DFT results

Formula  Case  Functional  Remark  log10 of the diffusion pre-exponential factor D0 in cm²/s, charge state +2, 100 to 400 °C
V_O defect in amorphous In-Ga oxide, In/Ga = 2/1  model 7 (180 atoms/cell)  r²SCAN + transition-state theory  a learned potential made the glass; not checked against measurements; corrected for the glass's own relaxation  -1.1
V_O defect in amorphous Ga-Zn oxide, Ga/Zn = 1/1  model 4 (162 atoms/cell)  HISS + transition-state theory with r²SCAN prefactors  a learned potential made the glass; not checked against measurements; corrected for the glass's own relaxation  -0.8